Simulation summary

Formula & Symmetry & Case & Method & Remark & Result \\
\hline
Zn2Cd2SeTe3 & R3m & 4 + 4 superlattice & CAM-B3LYP & doubtful: the k-mesh, or the interpolation on it, may be too coarse & absorption edge at α = 10 μm⁻¹ 4.728 eV \\
Ca2Al2Ga2SnGe & Cmmm & 1 + 1 superlattice & PET-OMAD-S (machine-learned potential) & - & average volume per atom 20 Å3/atom \\
UCaSi4 & I-4m2 & periodic 1/1 multilayer & r2SCAN & doubtful: it relaxed to a cell whose proportions differ from the given one's by over 8% & mean density of states in a window of roughly ±0.4 eV centred on EF 0.655 states/eV per atom; near-EF spin polarization 32.44 %; largest atomic spin magnetic moment 2.375 Bohr magnetons \\
GeGaBiSe & P3m1 & - & HSE06+D3 & - & calculated bandgap energy 0.6 eV \\
AgCu & Cmmm & - & WC & - & average volume per atom 14 Å3/atom \\
TaW2 & Fd-3m & - & AM05 & doubtful: it includes the strain energy of another functional's geometry & formation enthalpy 0.1 eV atom⁻¹ \\
LuYGe2 & Pmma & periodic 1/1 multilayer & WC & - & mean density of states in a window of roughly ±0.4 eV centred on EF 0.489 states/eV per atom \\
ZrTaC2 & R-3m & 1 + 1 superlattice & r2SCAN+rVV10 & - & average volume per atom 12 Å3/atom \\
Te2Se & - & isolated sheet, 2L, parallel orientation, Te eclipsing Te & PET-OMat-S+D3(BJ) (machine-learned potential) & doubtful: a label or description may not fit the structure that was computed & interlayer binding energy Eb of the two sheets 0.425 J/m^2 \\
Ni3Fe3C2 & P321 & periodic 1/1 multilayer & SevenNet-l3i5 (machine-learned potential) & - & Debye characteristic temperature from elastic data 441.6 K \\
chalcopyrite magnesium silicon arsenide & I-42d & - & SCAN+rVV10 & - & directionally averaged hole effective mass (harmonic mean) 0.263 m₀ \\
CoRu2MgC & P4/mmm & - & MACE-MPA-0 (machine-learned potential) & - & formation enthalpy 0.0 eV atom⁻¹ \\